Simulation summary

crystal, space group, theory, result
As3GaIr4La2, P-4m2, r2SCAN meta-GGA, NN Ir–As separation 2.43 Å; NN Ir–Ga separation 2.50 Å; NN La–Ir separation 3.24 Å
AlHfIr, Cmcm, r2SCAN meta-GGA, "ε″ (interband, 3 eV) 11; ε″ (interband, 5 eV) 11"